{"formula": "Ba4PtOI2", "sg": "P2/m", "xc": "PBEsol", "calculated band gap [eV]": 0.00}
{"formula": "SrTiAs2O8", "sg": "C2/c", "case": "on the lattice of SrTiP2O8", "xc": "HSE06", "calculated band gap [eV]": 4.47}
{"formula": "MgC2", "sg": "I4/mmm", "xc": "HSE06@PBE", "calculated band gap [eV]": 2.61}
{"formula": "Hf3Fe4Sn", "sg": "R-3m", "case": "in the unit cell of Hf3Fe4Al", "xc": "PBEsol", "calculated band gap [eV]": 0.00}